Simulation summary

PET-MAD-S 1.6 (machine-learned potential) predicts that α-Ta$_2$C [P-3m1] ((0001)-plane biaxial strain: +1.2%) has a strain energy per atom of 5.914 meV per atom and a direction-averaged in-plane stress σ$_{ip}$ (positive for tension) of 5.759 GPa.
r2SCAN predicts that AuHg [P6$_3$/mmc] has an E$_{form}$ of -0.01 eV per atom.
r2SCAN gives MnFe2Nb2O8 [C2/c] a magnetic moment of 0.00 μB/atom.
LDA predicts that ordered Sn$_{0.25}$Si$_{0.25}$Ge$_{0.5}$ [Cm] (uniaxial strain ε = +2% along [100]) has a mean atomic volume of 24.3 Å³/atom.